Simulation summary

* Rh2HfGe (rhodium hafnium germanide) [I4/mmm]: r2SCAN electric field gradient Vzz at Ge 3.24 ×10²¹ V/m², EFG asymmetry parameter η at the Ge site 0.00, Ge NQCC (absolute value) 15.4 MHz, frequency of the uppermost Ge NQR line 2.56 MHz
* MgNi2O4 [I41/a]: r²SCAN+U electric field gradient Vzz at Mg -0.033 ×10²¹ V/m², EFG asymmetry parameter η at the Mg site 0.00, Mg NQCC (absolute value) 0.158 MHz, frequency of the uppermost Mg NQR line 0.047 MHz, electric field gradient Vzz at Ni -4.63 ×10²¹ V/m², EFG asymmetry parameter η at the Ni site 0.20
* CeP2O6F2 [P-3m1]: r²SCAN+rVV10 electric field gradient Vzz at Ce 13.5 ×10²¹ V/m², EFG asymmetry parameter η at the Ce site 0.00, electric field gradient Vzz at P 5.91 ×10²¹ V/m², EFG asymmetry parameter η at the P site 0.00, electric field gradient Vzz at O 8.85 ×10²¹ V/m², EFG asymmetry parameter η at the O site 0.15
* Ba3SrBi2S [Immm]: r²SCAN+rVV10 electric field gradient Vzz at Sr -11.8 ×10²¹ V/m², EFG asymmetry parameter η at the Sr site 0.14, Sr NQCC (absolute value) 87.3 MHz, frequency of the uppermost Sr NQR line 14.5 MHz, electric field gradient Vzz at Bi -26.4 ×10²¹ V/m², EFG asymmetry parameter η at the Bi site 0.77
* Rb3NaAu2As2 (rubidium sodium gold arsenide) [Pm]: r²SCAN+rVV10 electric field gradient Vzz at Na 0.56 ×10²¹ V/m², EFG asymmetry parameter η at the Na site 0.99, Na NQCC (absolute value) 1.41 MHz, frequency of the uppermost Na NQR line 0.811 MHz
* Ba6Te5S [C2/m]: r²SCAN+rVV10 electric field gradient Vzz at S 0.107 ×10²¹ V/m², EFG asymmetry parameter η at the S site 0.02, S NQCC (absolute value) 0.180 MHz, frequency of the uppermost S NQR line 0.090 MHz
* La3BeScS7 (lanthanum beryllium scandium sulfide) [P6_3]: r2SCAN electric field gradient Vzz at La 10.5 ×10²¹ V/m², EFG asymmetry parameter η at the La site 0.49, La NQCC (absolute value) 52.3 MHz, frequency of the uppermost La NQR line 10.9 MHz, electric field gradient Vzz at Be 0.052 ×10²¹ V/m², EFG asymmetry parameter η at the Be site 0.00
* La-Ag-Au compound La3Ag2Au [P4/mmm]: r2SCAN electric field gradient Vzz at Ag 0.52 ×10²¹ V/m², EFG asymmetry parameter η at the Ag site 0.00
* V-Fe compound VFe4 [I4/m]: r2SCAN electric field gradient Vzz at V 0.84 ×10²¹ V/m², EFG asymmetry parameter η at the V site 0.00, V NQCC (absolute value) 1.05 MHz, frequency of the uppermost V NQR line 0.226 MHz, electric field gradient Vzz at Fe 1.83 ×10²¹ V/m², EFG asymmetry parameter η at the Fe site 0.88
* V-Mo-Cr compound VMoCr14 [Cmmm]: r2SCAN electric field gradient Vzz at V -0.98 ×10²¹ V/m², EFG asymmetry parameter η at the V site 0.95, V NQCC (absolute value) 1.23 MHz, frequency of the uppermost V NQR line 0.237 MHz, electric field gradient Vzz at Mo -2.07 ×10²¹ V/m², EFG asymmetry parameter η at the Mo site 0.47
* Nb2FeB2 (niobium iron boride) [Cmmm]: r2SCAN electric field gradient Vzz at Nb -2.40 ×10²¹ V/m², EFG asymmetry parameter η at the Nb site 0.17, Nb NQCC (absolute value) 18.6 MHz, frequency of the uppermost Nb NQR line 3.09 MHz, electric field gradient Vzz at Fe 0.11 ×10²¹ V/m², EFG asymmetry parameter η at the Fe site 0.48
* Sc5MgAg3 [P63/mcm]: r2SCAN electric field gradient Vzz at Mg -0.62 ×10²¹ V/m², EFG asymmetry parameter η at the Mg site 0.00, Mg NQCC (absolute value) 2.98 MHz, frequency of the uppermost Mg NQR line 0.893 MHz, electric field gradient Vzz at Ag 6.27 ×10²¹ V/m², EFG asymmetry parameter η at the Ag site 0.94